Task: estimate the evGW0+BSE result for Cs2KYBr6 (space group Fm-3m) ((001)-plane biaxial strain: +3.6%).
Answer: lowest direct exciton binding energy 1.495 eV, lowest dipole-allowed exciton energy 5.656 eV and index of refraction n at a wavelength of 589 nm accounting for electron-hole attraction 1.711

Q: What does G0W0+BSE give for La2TaNbO8 (space group C2) (remark: doubtful)?
A: The lowest direct exciton binding energy is 1.045 eV, the lowest dipole-allowed exciton energy is 5.598 eV and the index of refraction n at a wavelength of 589 nm accounting for electron-hole attraction is 2.132.

Task: estimate the HSE06+BSE result for trilithium tantalate (Li3TaO4) (space group Pmn21) (at 5 GPa).
Answer: lowest direct exciton binding energy 1.074 eV, lowest dipole-allowed exciton energy 4.691 eV and index of refraction n at a wavelength of 589 nm accounting for electron-hole attraction 1.958

Q: What does HSE06+BSE give for C6H7NO3 (space group P21/m) (at 3 GPa)?
A: The lowest direct exciton binding energy is 1.899 eV.